First-principles data

- ordered Mg0.5Zn0.5La2 in P4/mmm, neutral zinc vacancy, relative to the pure elements, supercell of 24 atoms: PBEsol formation enthalpy 1.16 eV
- Ba3Ge2Si2 in Immm, neutral germanium vacancy, relative to the pure elements, supercell of 35 atoms: PBEsol formation enthalpy 1.64 eV
- ordered Mg0.5Zn0.5S0.875Se0.125 in Pm, neutral zinc vacancy (site 3 of 4), relative to the pure elements, supercell of 32 atoms: SCAN+rVV10 (remark: doubtful: it includes the strain energy of another functional's geometry) formation enthalpy 4.45 eV
- Sr2RuRhGe2 in P-4m2, neutral rhodium-on-germanium antisite, relative to the pure elements, supercell of 24 atoms: HSE06 (remark: doubtful: it includes the strain energy of another functional's geometry) formation enthalpy 2.20 eV
- Fr3As in P6_3/mmc, neutral arsenic vacancy, 24-site supercell, μ_As at the As-rich limit: r2SCAN formation enthalpy 2.09 eV
- Au4In3Sb in I4/mmm, neutral gold-on-antimony antisite, relative to the pure elements, supercell of 32 atoms: r2SCAN (remark: doubtful) formation enthalpy 0.54 eV
- Hf2Pt9Bi in P4/mmm, neutral platinum vacancy (site 1 of 4), relative to the pure elements, supercell of 24 atoms: optB88-vdW (remark: doubtful: it includes the strain energy of another functional's geometry) formation enthalpy 0.05 eV
- Ca3Pt4Ga4 in I-42m, neutral Ca vacancy (site 1 of 2), 33-atom cell, from the pure elements: PBEsol formation enthalpy 2.65 eV
- Sc2Pt2In in P4/mbm, neutral In-on-Sc antisite, 30-atom cell, from the pure elements: PBEsol formation enthalpy 1.65 eV
- NaScBi2O6 in R3, neutral O interstitial, 30-atom cell, from the pure elements: HSE06 formation enthalpy 1.06 eV
- ordered In0.375Ga0.125Al0.5As in Pm, neutral aluminum vacancy (site 1 of 4), relative to the pure elements, supercell of 32 atoms: PBEsol formation enthalpy 3.68 eV
- Zr4Au3In in P4/mmm, neutral Au interstitial, 32-atom cell, from the pure elements: LDA (remark: doubtful: it includes the strain energy of another functional's geometry) formation enthalpy 1.08 eV
- InGa2B2Sb5 in Cm, neutral Sb-on-B antisite (site 2 of 2), 30-atom cell, from the pure elements: r2SCAN (remark: doubtful: it includes the strain energy of another functional's geometry) formation enthalpy 0.03 eV
- ordered BaZr0.5Ti0.5O3 in Fm-3m, neutral barium-on-titanium antisite, relative to the pure elements, supercell of 40 atoms: mBEEF (remark: doubtful: it includes the strain energy of another functional's geometry) formation enthalpy 10.08 eV
- NbCo4Pt in F-43m, neutral platinum-on-cobalt antisite, relative to the pure elements, supercell of 24 atoms: vdW-DF2 (remark: doubtful: it includes the strain energy of another functional's geometry) formation enthalpy 0.77 eV
- SrCaNiZn in R3m, neutral zinc vacancy, relative to the pure elements, supercell of 28 atoms: PBEsol formation enthalpy 1.21 eV
- Na2Li2IrO4 in C2/m, neutral oxygen vacancy (3-fold site), relative to the pure elements, supercell of 27 atoms: r2SCAN formation enthalpy 3.68 eV
- Ta2PtAl3 in R-3m, neutral platinum-on-aluminum antisite, relative to the pure elements, supercell of 24 atoms: r2SCAN formation enthalpy 0.04 eV
- Fe5Al2 in R-3m, neutral interstitial carbon, 28-site supercell, μ_Fe at the Fe-rich limit: r2SCAN formation enthalpy 1.37 eV
- Pt5InGe in P4/mmm, neutral platinum vacancy (12-fold site), relative to the pure elements, supercell of 28 atoms: HSE06 (remark: doubtful: it includes the strain energy of another functional's geometry) formation enthalpy 0.96 eV
- In2AlAs3 in P-3m1, neutral O interstitial, 24-atom cell, from the pure elements: HSE06 (remark: doubtful: it includes the strain energy of another functional's geometry) formation enthalpy -1.90 eV
- Ba2SrAg6 in P-31m, neutral interstitial hydrogen, relative to the pure elements, supercell of 27 atoms: optB88-vdW (remark: doubtful: it includes the strain energy of another functional's geometry) formation enthalpy -0.07 eV
- Y4ZnN3 in P6_3/mmc, neutral yttrium-on-zinc antisite, relative to the pure elements, supercell of 48 atoms: r²SCAN+rVV10 formation enthalpy 1.04 eV
- ordered Ge0.6875Si0.3125 in Cm, neutral germanium vacancy (site 8 of 11), 48-site supercell, μ_Ge at the Ge-rich limit: SOGGA11 (remark: doubtful: it includes the strain energy of another functional's geometry) formation enthalpy 2.10 eV